Calculated properties

1. a single Cu adatom at a close-packed step, with Si in every second site of its edge, of Cu(100): transition-state theory on RPBE with r²SCAN+rVV10's prefactor (remark: the same calculation in r2SCAN+rVV10 missed its lab check on barriers; the added element's arrangement is assumed) rate per path of descending the step by a hop (25 °C) 110000 s⁻¹, rate per path of descending the step by a hop (100 °C) 3.6e+06 s⁻¹, rate per path of descending the step by a hop (250 °C) 1.9e+08 s⁻¹, rate per path of descending the step by a hop (400 °C) 1.8e+09 s⁻¹
2. wurtzite GaN in P6_3mc, Fe-for-Ga substitution, charge 0, spin 5/2, about C3v symmetry, nucleus: N with 3 Ga at 1.94 to 1.95 Å and 1 Fe at 1.96 Å, 1.96 Å from the atom with the most spin, mean of 3 alike: HSE06 net p spin on the atom (in its PAW sphere) 0.100 electrons